Simulation summary

Compound & Case & Method & Remark & Shortest bond length Ir-Ir [Å] & Longest bond length Ir-Ir [Å] & Bond length Ir-C (to the adsorbate) [Å] \\
\hline
bare Ir(111) & surface Ir atom (bonded to 9 Ir, and to C of the adsorbate; 0.2 Å above the adsorbate-free surface's top heavy atom; one of 2 alike) beside reacted W(CO)6 (split into C4O4W (on Ir) and 2 × CO (on Ir)), coverage 0.98 per nm² & r2SCAN+rVV10 & other products may be lower & 2.70 & 2.85 & 1.83 \\